Calculated properties

Q: What does ωB97M-V//ωB97X-D3(BJ) give for the product complex of the gas-phase protolysis RuCp2 + CH3SH → Ru(CH3S)Cp + CpH (singlet) (remark: not checked against measurements)?
A: The H(298 K) − ΣH(free reactants, 298 K) is 83.5 kJ mol⁻¹.

Task: estimate the ωB97M-V//ωB97X-D3(BJ) result for an intermediate of the gas-phase insertion HfCl4 + SiHCl → Hf(SiHCl2)Cl3 (singlet, with both the old and the new bonds, off the path) (remark: not checked against measurements).
Answer: H(298 K) − ΣH(free reactants, 298 K) -102.0 kJ mol⁻¹

Q: What does PW6B95-D3(BJ)//ωB97X-D3(BJ) give for the post-reaction complex for the gas-phase ligand metathesis In(C2H5)2(CH3) + Zn(C2H5)2 → In(C2H5)3 + Zn(C2H5)(CH3) (singlet) (remark: not checked against measurements)?
A: The H(298 K) − ΣH(free reactants, 298 K) is -35.5 kJ mol⁻¹.

Task: estimate the ωB97M-V//ωB97X-D3(BJ) result for the pre-reactive complex for the protonolysis reaction Hf(OH)I3 + H2O → Hf(OH)2I2 + HI in the gas phase (singlet) (remark: not checked against measurements).
Answer: H(298 K) − ΣH(free reactants, 298 K) -68.5 kJ mol⁻¹